First-principles data

formula  symmetry  case  theory  result
VC₂  #191  on the lattice of VB2  PET-OMat-S (machine-learned potential)  lowest q = 0 optical phonon frequency ν_opt (minus sign if imaginary) -535.4 1/cm
Ge2STe  R3m  -0.5% biaxial strain in the (0001) plane  rev-vdW-DF2  conduction-band effective mass 0.34 m_0
Si₂P₂O  #36  -  DFT (PBEsol)  enthalpy of formation -0.81 eV per atom
ordered AlP₀.₅As₀.₅  #156  +1.2% biaxial strain in the (11-20) plane  PET-OMat-S+D3(BJ) (machine-learned potential)  ΔE vs. the undeformed cell 3.047 meV per atom; average in-plane stress (σxx + σyy)/2 (tensile > 0) 1.914 GPa